{"formula": "hydroxylated (-111) face of monoclinic-phase HfO2 bearing 2.3 terminal and 2.3 bridging OH groups per square nanometer", "case": "W atom (in Cl4W; bonded to 4 Cl, and to 2 O of the surface) of the adsorbed product of the step O-H* + WCl5 → O-WCl4* + HCl, coverage 0.76 × 10¹⁴ cm⁻²", "xc": "r²SCAN+rVV10", "remark": "the product may have lower forms", "shortest W–Cl bond length [angstrom]": 2.30, "longest W-Cl bond distance [angstrom]": 2.64, "smallest r(W–O) to a substrate atom [angstrom]": 1.70, "longest W–O bond length to the surface [angstrom]": 2.06, "height relative to the topmost heavy atom of the surface before adsorption [angstrom]": 0.9}